Simulation summary

Calculations on the silver aluminum indium oxide Ag2AlInO4 (space group P-31m, trigonal) with r2SCAN meta-GGA (remark: doubtful: it includes the strain energy of another functional's geometry) yield an energy of mixing from AgInO2 and AgAlO2 in the P63/mmc structure of 42.73 meV/atom.